Calculated properties

Calculations on FeMo2Se4 (P-1) with r2SCAN shifted to the HSE06 gap yield a refractive index at 589 nm nearly normal to the ab plane of 3.80, a refractive index at 589 nm in a direction 14° from the a axis of 4.64 and a n (λ = 589 nm, E at 18° to b) of 4.81.
With r2SCAN shifted to the HSE06 gap, we obtain for Pb2Cu(PO4)2 (C2/m) a principal index of refraction at λ = 589 nm with vibration direction 11° from c of 1.79, a refractive index at 589 nm in a direction 26° from the a axis of 1.84 and a n (E ∥ b, λ = 589 nm) of 1.88.
With r2SCAN+rVV10 shifted to the HSE06 gap, we obtain for NaSrI2Br (P21/m) a refractive index at 589 nm in a direction 33° from the a axis of 1.84, a n (E ∥ b, λ = 589 nm) of 1.85 and a principal index of refraction at λ = 589 nm with vibration direction 30° from c of 1.86.
Calculations on La2MgS4 (Pnma) with r2SCAN+rVV10 shifted to the HSE06 gap yield an a-axis refractive index at 589 nm of 2.32, a n (E ∥ b, λ = 589 nm) of 2.35 and a refractive index n in the crystallographic c direction at λ = 589 nm of 2.29.
Calculations on Y5GaS9 (P-1) with r2SCAN+rVV10 shifted to the HSE06 gap yield a n (λ = 589 nm, E at 29° to b) of 2.42, a principal index of refraction at λ = 589 nm with vibration direction 26° from c of 2.45 and a refractive index at 589 nm in a direction 26° from the a axis of 2.47.
With r2SCAN shifted to the HSE06 gap, we obtain for ordered Sr0.5Ca0.5WO4 (I-4m2) a refractive index for 589 nm light polarised normal to the c axis of 1.83 and a refractive index n in the crystallographic c direction at λ = 589 nm of 1.92.
Calculations on Sr4NpN4 (C2/m) with r2SCAN+rVV10 shifted to the HSE06 gap yield a refractive index at 589 nm in a direction 10° from the a axis of 1.72, a n(589 nm, E nearly ⊥ ac) of 2.34 and a refractive index at 589 nm nearly normal to the ab plane of 2.83.
With r2SCAN shifted to the HSE06 gap, we obtain for Sr2Ag2AsP (P-6m2) a refractive index for 589 nm light polarised normal to the c axis of 3.93 and a refractive index n in the crystallographic c direction at λ = 589 nm of 3.49.
Calculations on La2MgWO6 (P-1) with r2SCAN+U shifted to the HSE06 gap yield a n (λ = 589 nm, E at 46° to b) of 2.25, a refractive index at 589 nm in a direction 20° from the a axis of 2.31 and a principal index of refraction at λ = 589 nm with vibration direction 55° from c of 2.34.
With r2SCAN+rVV10 shifted to the HSE06 gap, we obtain for Zn3PAt3 (Pm) a refractive index at 589 nm in a direction 24° from the a axis of 2.76, a n (E ∥ b, λ = 589 nm) of 2.77 and a principal index of refraction at λ = 589 nm with vibration direction 24° from c of 2.82.
Calculations on α-AgGaO2 (R-3m) with r2SCAN shifted to the HSE06 gap yield a refractive index for 589 nm light polarised normal to the c axis of 2.35 and a refractive index n in the crystallographic c direction at λ = 589 nm of 2.23.
Calculations on Mg10PtBi4 (I4/m) with r2SCAN shifted to the HSE06 gap + spin-orbit coupling yield a refractive index for 589 nm light polarised normal to the c axis of 4.27 and a refractive index n in the crystallographic c direction at λ = 589 nm of 4.25.
With r2SCAN shifted to the HSE06 gap, we obtain for ordered Sc0.5Al0.5N (Pmc21) an a-axis refractive index at 589 nm of 2.32, a n (E ∥ b, λ = 589 nm) of 2.29 and a refractive index n in the crystallographic c direction at λ = 589 nm of 2.33.
With r2SCAN shifted to the HSE06 gap, we obtain for SrZnAs2O7 (P21/c) a n (E ∥ b, λ = 589 nm) of 1.74, an index of refraction at 589 nm for light polarized perpendicular to the ab-plane of 1.75 and an a-axis refractive index at 589 nm of 1.77.
With r2SCAN+rVV10 shifted to the HSE06 gap, we obtain for BaCa2S3 (P-3m1) a refractive index for 589 nm light polarised normal to the c axis of 2.23 and a refractive index n in the crystallographic c direction at λ = 589 nm of 2.25.
Calculations on Y2CuPdO6 (P21/c) with r2SCAN shifted to the HSE06 gap yield an index of refraction at 589 nm for light polarized perpendicular to the ab-plane of 2.71, an a-axis refractive index at 589 nm of 3.29 and a n (E ∥ b, λ = 589 nm) of 3.55.
With r2SCAN shifted to the HSE06 gap, we obtain for PbCuF5 (C2/c) a principal refractive index at 589 nm (axis close to the bc-plane normal) of 2.55, a principal index of refraction at λ = 589 nm with vibration direction 5° from c of 2.20 and a n (E ∥ b, λ = 589 nm) of 2.26.
Calculations on Ag2Ni2TeO6 (C2/m) with r2SCAN+U shifted to the HSE06 gap yield a principal refractive index at 589 nm (axis close to the bc-plane normal) of 2.15, a principal index of refraction at λ = 589 nm with vibration direction 7° from c of 2.17 and a n (E ∥ b, λ = 589 nm) of 2.18.
With r2SCAN shifted to the HSE06 gap, we obtain for DyZnPO (R-3m) a refractive index for 589 nm light polarised normal to the c axis of 2.99 and a refractive index n in the crystallographic c direction at λ = 589 nm of 3.01.
With r2SCAN+U shifted to the HSE06 gap, we obtain for ZnCrRhO4 (Imma) an a-axis refractive index at 589 nm of 2.31, a n (E ∥ b, λ = 589 nm) of 2.37 and a refractive index n in the crystallographic c direction at λ = 589 nm of 2.32.
Calculations on NaNi(SO4)F·2H2O (P21/m) with r2SCAN+U shifted to the HSE06 gap yield a refractive index at 589 nm in a direction 36° from the a axis of 1.56, a n (E ∥ b, λ = 589 nm) of 1.57 and a principal index of refraction at λ = 589 nm with vibration direction 12° from c of 1.58.
Calculations on Eu2Be2GeO7 (P-421m) with r2SCAN shifted to the HSE06 gap yield a refractive index for 589 nm light polarised normal to the c axis of 1.96 and a refractive index n in the crystallographic c direction at λ = 589 nm of 1.89.
Calculations on ErZnAsO (P4/nmm) with r2SCAN shifted to the HSE06 gap yield a refractive index for 589 nm light polarised normal to the c axis of 3.53 and a refractive index n in the crystallographic c direction at λ = 589 nm of 3.19.
Calculations on RbKSiS3 (C2/m) with r2SCAN+rVV10 shifted to the HSE06 gap yield a n (E ∥ b, λ = 589 nm) of 1.89, a refractive index at 589 nm in a direction 11° from the a axis of 1.99 and a principal index of refraction at λ = 589 nm with vibration direction 26° from c of 1.99.